DFT results

MnP-type PdSi (Pnma) (-3.6% uniaxial strain along [001]) was studied in hybrid DFT (HSE06), where its lowest optical-branch frequency at the BZ center (negative for an imaginary mode) equals 90.05 cm-1. TaCo (Cmcm) was studied in DFT-PBEsol, where its ΔEf equals -0.26 eV atom⁻¹. Within DFT-PBEsol, orthorhombic CsLiI2 (Immm) is found to have a cell volume per atom of 40.9 A^3/atom. trigonal BaLaPd2P2 (P-3m1) was studied in PET-OMat-S (machine-learned potential), where its single-crystal elastic constant C44 equals 27.39 GPa, its Voigt-Reuss-Hill Poisson ratio ν_VRH equals 0.337, its longitudinal wave speed cL in a polycrystal equals 4.178 km s⁻¹, its polycrystalline transverse sound velocity equals 2.074 km s⁻¹ and its Debye temperature derived from elastic moduli equals 243.4 K. YAlO3 (P3m1) (-1% biaxial strain in the (0001) plane) was studied in HSE06+BSE, where its index of refraction at 589 nm (excitons included) equals 2.010. As measured, unstrained YAlO3 (perovskite) has a refractive index of 1.94 (emission peak 347 nm). rhombohedral V2PtC (R3m) was studied in DFT (r2SCAN), where its density equals 10.96 g/cc, its ⟨dNN⟩ equals 2.174 angstrom, its lattice parameter along the a axis equals 2.875 angstrom, its lattice parameter c equals 19.62 angstrom and its mean Pt-site bond distance (CN = 12) equals 2.798 angstrom. Within DFT (r2SCAN), orthorhombic NbTi3N4 (Pmmm) is found to have a density of 6.186 g/cc, a ⟨dNN⟩ of 2.116 angstrom, a lattice parameter along the a axis of 3.020 angstrom, a b lattice parameter of 4.288 angstrom, a lattice parameter c of 6.065 angstrom and a mean Nb-site bond distance (CN = 6) of 2.172 angstrom. BaCaPdO4 (P2/m) was studied in DFT (LDA), where its Voigt–Reuss–Hill shear modulus equals 46.99 GPa, its Young's modulus (Voigt–Reuss–Hill average) equals 122.5 GPa, its highest Gamma-point phonon wavenumber of the calculated cell equals 520.3 cm-1, its enthalpy of mixing ΔH_mix from the Cmmm end members Ba2PdO4 and Ca2PdO4 equals -6.215 meV/atom, its Voigt-Reuss-Hill Poisson ratio ν_VRH equals 0.303 and its longitudinal wave speed cL in a polycrystal equals 5.649 km s⁻¹.